Calculated properties

Calculations on an O atom (bonded to 1 Ga and 3 Zn; 2.66 Å from the defect) at interstitial H (charge -1; as H on metal; nearest metals Zn at 1.6 Å, Ga at 2.6 Å, Zn at 2.6 Å, Zn at 3.0 Å and Ga at 3.1 Å) in amorphous Ga-Zn oxide (Ga:Zn = 1:1) with DFT-r2SCAN (remark: not checked against measurements; a learned potential made the glass; usually not the lowest form at this charge; without the cell's charged background, about 0.2 eV higher per unit of positive charge; with the core hole its sign may differ) yield an O 1s XPS binding energy shift (initial-state approximation) referenced to the mean of all O sites in the defect-free film of 0.39 eV and an initial-state O 1s core-level shift (CLS) from the same atom's binding energy in the pristine structure of -0.07 eV. With transition-state theory on optB88-vdW//r²SCAN+rVV10, we obtain for tricarbonyl(trimethylenemethane)ruthenium adsorbed on a full inhibitor layer of N,N-dimethylaniline (bound by PhNMe2 → C8H10N* + ½ H2; 2.2 per nm²) on clean TiN (100) facet (simulation cell cross-section 1.78 nm²) (remark: not checked against measurements; its electronic state is in doubt; with estimated vibrations) an Arrhenius E$_{a}$ for molecular desorption at 250 °C of 0.58 eV, a log10[k$_{des}$,mol (s⁻¹)] at 150 °C of 10.7, a log10[k$_{des}$,mol (s⁻¹)] at 250 °C of 12.0 and a log10[k$_{des}$,mol (s⁻¹)] at 350 °C of 12.9.